First-principles data

Compound & Symmetry & System & Functional & Remark & Result \\
\hline
PbAu4SiP4 & Amm2, #38 & - & DFT-PBE & - & density of states within about 0.4 eV of the Fermi energy 0.321 states/eV per atom \\
NiPt2CoSi4 & Pm, #6 & Co_Pt^{×} (next to 2 Co, 2 Pt and 6 Si), 32-site supercell & LAK & - & density of states within about 0.4 eV of the Fermi energy 0.254 states/eV per atom \\
VTiCN & R3m & - & PW91 & - & density of states within about 0.4 eV of the Fermi energy 0.423 states/eV per atom \\
rock-salt InP & Fm-3m, #225 & - & DFT-r2SCAN & doubtful & density of states within about 0.4 eV of the Fermi energy 0.440 states/eV per atom \\
Zr2SeTe3 & P3m1, #156 & Nb_Zr (next to 6 Te), doped with 25% niobium & DFT-r2SCAN & - & density of states within about 0.4 eV of the Fermi energy 0.438 states/eV per atom \\
Ta3NbC4 & P4/mmm & neutral C vacancy (next to 6 Ta), 32-atom cell & DFT-PBE & - & density of states within about 0.4 eV of the Fermi energy 0.346 states/eV per atom \\
Ga3AsSb2 & P3m1, #156 & biaxial ε_∥ = +3% in (0001) ∥ {111}_cubic & DFT (LDA) & doubtful & density of states within about 0.4 eV of the Fermi energy 0.062 states/eV per atom \\
Al3Ir2Mn3 & P-6m2, #187 & - & optB88-vdW & - & density of states within about 0.4 eV of the Fermi energy 0.554 states/eV per atom; max. atomic spin moment m_s 3.276 μB \\
Al4CuW & Cmme, #67 & - & DFT-PBE & - & density of states within about 0.4 eV of the Fermi energy 0.441 states/eV per atom \\
ZrAs2 & Pnma & - & WC & - & density of states within about 0.4 eV of the Fermi energy 0.193 states/eV per atom \\
SnAlSr & P63/mmc, #194 & - & LAK & - & density of states within about 0.4 eV of the Fermi energy 0.203 states/eV per atom \\
beta-MnO2 & P42/mnm, #136 & F_i^{×}, 24-site supercell & r2SCAN+rVV10 & - & density of states within about 0.4 eV of the Fermi energy 0.150 states/eV per atom; net spin magnetisation per cell 0.037 μB; max. atomic spin moment m_s 2.422 μB \\
Pt3V & Pm-3m, #221 & Ti_V, doped with 12.5% titanium & DFT (LDA) & - & density of states within about 0.4 eV of the Fermi energy 1.027 states/eV per atom; near-E_F spin polarization 58.81 %; net spin magnetisation per cell 8.802 μB; max. atomic spin moment m_s 1.314 μB \\
Pd5Sr & P6/mmm, #191 & La_Sr, doped with 25% lanthanum & DFT-PBEsol & - & density of states within about 0.4 eV of the Fermi energy 0.811 states/eV per atom \\
NbW3S8 & Pmm2 & neutral S vacancy (site 3 of 4), 24-atom cell & rev-vdW-DF2 & - & density of states within about 0.4 eV of the Fermi energy 0.226 states/eV per atom \\
L12 PtNi3 & Pm-3m & - & PW91 & - & density of states within about 0.4 eV of the Fermi energy 1.490 states/eV per atom; near-E_F spin polarization -59.60 %; max. atomic spin moment m_s 0.722 μB \\
BiZn & Pbca, #61 & - & DFT (LDA) & - & density of states within about 0.4 eV of the Fermi energy 0.120 states/eV per atom \\
Ni3Pt2Co3 & P4mm, #99 & - & DFT-r2SCAN & - & density of states within about 0.4 eV of the Fermi energy 0.934 states/eV per atom; near-E_F spin polarization -68.29 %; max. atomic spin moment m_s 2.062 μB \\
Pt6ZrCa & P4/mmm, #123 & - & WC & doubtful & density of states within about 0.4 eV of the Fermi energy 0.635 states/eV per atom \\
NaTl-type LiCd & Fd-3m & Hg substituting for Cd, 12.5% Hg & LAK & - & density of states within about 0.4 eV of the Fermi energy 0.304 states/eV per atom \\
V5S4 & I4/m & Te substituting for S, 1 in 12 & r2SCAN+rVV10 & - & density of states within about 0.4 eV of the Fermi energy 0.618 states/eV per atom \\
rock-salt ZrC & Fm-3m, #225 & Ta_Zr, doped with 6.25% tantalum & WC & - & density of states within about 0.4 eV of the Fermi energy 0.170 states/eV per atom \\
Ti4GaAl3 & Pmmm & - & DFT-PBE & - & density of states within about 0.4 eV of the Fermi energy 0.860 states/eV per atom \\
BiSb3Te6 & Cm, #8 & Bi_Sb^{×} (site 3 of 3), 30-site supercell & PBE+D3(BJ) & - & density of states within about 0.4 eV of the Fermi energy 0.184 states/eV per atom \\
NbScS2Se2 & Pm, #6 & - & DFT-r2SCAN & - & density of states within about 0.4 eV of the Fermi energy 0.177 states/eV per atom \\
L12 Pt3Y & - & Co_Pt, sublattice concentration 1/24 & DFT-PBEsol & doubtful & density of states within about 0.4 eV of the Fermi energy 0.702 states/eV per atom \\
CoNi3Si8 & Pm-3m & neutral Ni vacancy, 24-atom cell & DFT-PBE & - & density of states within about 0.4 eV of the Fermi energy 0.274 states/eV per atom \\
CuO & P42/mmc & neutral O vacancy, 32-atom cell & DFT-PBE & - & density of states within about 0.4 eV of the Fermi energy 0.566 states/eV per atom \\
In2CaSi2 & P2, #3 & - & DFT-PBEsol & - & density of states within about 0.4 eV of the Fermi energy 0.215 states/eV per atom \\
NiCo2Si6 & I4/mmm, #139 & Vac_Si^{×} (next to 4 Co), 45-site supercell & DFT-r2SCAN & - & density of states within about 0.4 eV of the Fermi energy 0.245 states/eV per atom \\
Ga2In2As3Sb & R3m, #160 & Sn_Ga (next to 3 As and 1 Sb), doped with 12.5% tin & PBE+D3(BJ) & - & density of states within about 0.4 eV of the Fermi energy 0.097 states/eV per atom \\
W4Hf9S & P63/mmc, #194 & - & DFT-r2SCAN & - & density of states within about 0.4 eV of the Fermi energy 0.710 states/eV per atom \\